First-principles data

* Ca2 Ge1 P2 in Cmc2_1: r2SCAN shifted to the HSE06 gap zero-frequency electronic refractive index 3.36, high-frequency dielectric constant 11.3, RI at 589 nm 4.06, birefringence in the long-wavelength limit 0.175, 589 nm birefringence 0.259, absorption threshold for vertical transitions at α = 1 μm⁻¹ 1.05 eV
* As1 Mn2 P1 in Pmma: r²SCAN colour parameter L* 77, CIE a* 2, CIELAB b* 12, C* value in CIELAB color space 12
* Ba4 La1 Mg5 in P4/mmm: r²SCAN volume magnetization μ0M 0.007 T, spin polarization at EF -5 %
* Ba2 Cr1 O6 Y1 in Fm-3m: r2SCAN+U shifted to the HSE06 gap 589 nm absorption coefficient due to k-conserving transitions 25 per μm, ideal PCE at 0.5 μm absorber thickness (direct transitions only) 25.9 %